{"formula": "CoBe₂Si (cobalt beryllium silicide)", "sg": "I4/mmm", "xc": "r²SCAN", "logarithmic moment ω_log of the Eliashberg spectral function at the r2SCAN level [meV]": 21.8, "London magnetic penetration depth of the defect-free crystal from r2SCAN [nm]": 46, "intrinsic coherence length ξ_0 from r²SCAN [nm]": 43, "Fermi-surface variation of the superconducting energy gap Δ calculated with r2SCAN [%]": 82, "λ⟨ω²⟩ (r2SCAN) [meV²]": 849}
{"formula": "ZrBrCl₂", "sg": "Cmcm", "xc": "rev-vdW-DF2", "enthalpy of formation [eV per atom]": -1.76}
{"formula": "Sn₂Re₆Se₁₁ (tin rhenium selenide)", "sg": "R3̄c", "xc": "r²SCAN", "enthalpy of formation [eV per atom]": -0.42}
{"formula": "calcium metaniobate (CaNb₂O₆)", "sg": "P3̄", "xc": "HSE06", "theoretical E_g^dir [eV]": 5.49, "volumetric mass density [g cm⁻³]": 4.45, "observed": "CaNb2O6 (orthorhombic, Pbcn): density = 4.78 g/cm³ (single crystal, X-ray density, X-ray diffraction)"}
{"formula": "KPt2Se3", "sg": "R-3m", "case": "temperature: 300", "xc": "Boltzmann equation in PET-MAD, on a structure that the potential relaxed and DFT didn't", "mean phonon thermal conductivity κ_ph at 300 K from the Peierls-Boltzmann equation with a learned interatomic potential [W/mK]": 2.25, "lattice thermal conductivity (LTC) along the highest-LTC direction, MLFF-based BTE, 300 K [W/mK]": 3.12, "lattice contribution to the thermal conductivity at 300 K, minimized over direction (Boltzmann equation, ML interatomic potential) [W/mK]": 0.50, "ratio of maximum to minimum directional lattice thermal conductivity at 300 K from the Boltzmann transport equation with a machine learning interatomic potential": 6.22, "mean lattice contribution to the thermal conductivity at 300 K with all elements monoisotopic (Boltzmann equation, machine-learnt potential) [W/mK]": 2.29, "MLIP-predicted mean relative line width of the phonon modes at 300 K from the Peierls-Boltzmann equation [%]": 1.6}
{"formula": "BaPdTi₂O₆ (barium palladium titanium oxide)", "sg": "Cmmm", "xc": "r2SCAN+rVV10", "net magnetization [μB per atom]": 0.00}
{"formula": "Hg3AsSe4Br", "sg": "P63mc", "xc": "r2SCAN+rVV10", "enthalpy of formation [eV per atom]": -0.30}
{"formula": "K₂ZnO₂ (potassium zinc oxide)", "sg": "Ibam", "xc": "HSE06", "average volume per atom [Å³/atom]": 16.9}
{"formula": "intermetallic RaInSn₄", "sg": "P6/mmm", "xc": "r2SCAN+rVV10", "net magnetization [μB per atom]": 0.00}
{"formula": "Y₂CF₂", "sg": "P3̄m1", "xc": "DD-r2SCANH with spin-orbit coupling", "theoretical band gap E_g [eV]": 2.33}
{"formula": "Na₂CdTe₂ (sodium cadmium telluride)", "sg": "Ibam", "xc": "r2SCAN+rVV10 with independent particles and HSE06's gap, where absorption reaches 1 per μm", "optical absorption edge taken at α = 1 μm⁻¹ [eV]": 2.33}
{"formula": "intermetallic Li₂PtAu", "sg": "I4/mmm", "xc": "r2SCAN+rVV10", "enthalpy of formation [eV per atom]": -0.52}
{"formula": "BaZnGe (barium zinc germanide)", "sg": "P6₃/mmc", "xc": "r²SCAN", "volumetric mass density [g cm⁻³]": 5.52, "energy relative to competing phases [meV atom⁻¹]": -51, "cohesive energy per atom [eV per atom]": 3.06, "total density of states (TDOS) at E_F [per eV per atom]": 0.17}
{"formula": "NaCl-type zirconium monophosphide", "xc": "r²SCAN", "solar absorptance of a flat surface [%]": 40, "plasmonic figure of merit −ε′/ε″ at 633 nm": 0.07, "power reflection coefficient at 633 nm [%]": 38, "ΔR between polarizations at 633 nm [points]": 0, "ratio of the second-largest to the largest principal plasma energy": 1}
{"formula": "indium(III) chloride (InCl₃)", "sg": "C2/m", "xc": "r2SCAN+rVV10", "average volume per atom [Å³/atom]": 26.3}
{"formula": "Cs₂PbS₃ (cesium lead sulfide)", "sg": "Cmcm", "xc": "r2SCAN+rVV10", "average volume per atom [Å³/atom]": 34.8}
{"formula": "calcium tungstate (CaWO₄)", "sg": "I4₁/a", "xc": "r²SCAN", "r2SCAN-calculated ε_inf": 3.61, "observed": "electronic permittivity = 3.5 (single crystal, along c)"}
{"formula": "BaCaCl₈ (barium calcium chloride)", "sg": "C2/m", "xc": "HSE06", "theoretical band gap E_g [eV]": 4.20}
{"formula": "KAcPo₂", "sg": "I4₁/amd", "xc": "HSE06", "theoretical E_g^dir [eV]": 2.05}
{"formula": "RbMgSF", "sg": "P6₃mc", "xc": "r2SCAN+rVV10", "average volume per atom [Å³/atom]": 23.1}
{"formula": "Na₂AgSb (sodium silver antimonide)", "sg": "Cmcm", "xc": "r2SCAN, of the electrons alone, at long wavelengths", "double refraction": 0.897, "refractive index (RI)": 3.222}
{"formula": "intermetallic MgIn₂", "sg": "Cmmm", "xc": "r²SCAN", "average volume per atom [Å³/atom]": 23.8}
{"formula": "CsNbCl6", "sg": "R-3", "xc": "r2SCAN+rVV10", "volumetric mass density [g cm⁻³]": 3.23, "energy relative to competing phases [meV atom⁻¹]": 7, "cohesive energy per atom [eV per atom]": 3.78}
{"formula": "intermetallic NaLi₃Bi₂", "sg": "P6₃/mmc", "xc": "r²SCAN", "net magnetization [μB per atom]": 0.00}